{"formula": "Hf2GeSb", "sg": "R3m", "xc": "r2SCAN", "states at the Fermi level per eV per atom of its element (Hf 5d)": 0.81, "states at the Fermi level per eV per atom of its element (Ge 4s)": 0.004, "states at the Fermi level per eV per atom of its element (Ge 4p)": 0.11, "states at the Fermi level per eV per atom of its element (Sb 5s)": 0.008, "states at the Fermi level per eV per atom of its element (Sb 5p)": 0.13}
{"formula": "La6IrPt2N", "sg": "P21/c", "xc": "r2SCAN", "states at the Fermi level per eV per atom of its element (La 5d)": 0.96, "states at the Fermi level per eV per atom of its element (La 4f)": 0.091, "states at the Fermi level per eV per atom of its element (Ir 5d)": 0.17, "states at the Fermi level per eV per atom of its element (Pt 5d)": 0.14, "states at the Fermi level per eV per atom of its element (N 2p)": 0.10}
{"formula": "Os2SmB2", "sg": "Fddd", "xc": "r2SCAN", "states at the Fermi level per eV per atom of its element (Sm 5d)": 0.18, "states at the Fermi level per eV per atom of its element (Os 5d)": 0.53, "states at the Fermi level per eV per atom of its element (B 2p)": 0.093}
{"formula": "Al3Ni2Sc", "sg": "P6/mmm", "xc": "r2SCAN", "states at the Fermi level per eV per atom of its element (Sc 3d)": 0.75, "states at the Fermi level per eV per atom of its element (Ni 3d)": 0.31, "states at the Fermi level per eV per atom of its element (Al 3p)": 0.21}
{"formula": "AuPdTa3", "sg": "I4mm", "xc": "r2SCAN", "states at the Fermi level per eV per atom of its element (Ta 5d)": 0.61, "states at the Fermi level per eV per atom of its element (Pd 4d)": 0.19, "states at the Fermi level per eV per atom of its element (Au 5d)": 0.093}
{"formula": "SrLaNi4Si2", "sg": "P-6m2", "xc": "r2SCAN", "states at the Fermi level per eV per atom of its element (Sr 4d)": 0.37, "states at the Fermi level per eV per atom of its element (La 5d)": 0.75, "states at the Fermi level per eV per atom of its element (La 4f)": 0.064, "states at the Fermi level per eV per atom of its element (Ni 3d)": 0.52, "states at the Fermi level per eV per atom of its element (Si 3p)": 0.39}
{"formula": "CrNi2Pt8", "sg": "C2/m", "xc": "r2SCAN", "states at the Fermi level per eV per atom of its element (Cr 3d)": 1.00, "states at the Fermi level per eV per atom of its element (Ni 3d)": 0.85, "states at the Fermi level per eV per atom of its element (Pt 5d)": 0.78}
{"formula": "IrCa5", "sg": "Pnma", "xc": "r2SCAN", "states at the Fermi level per eV per atom of its element (Ca 3d)": 0.44, "states at the Fermi level per eV per atom of its element (Ir 5d)": 0.21}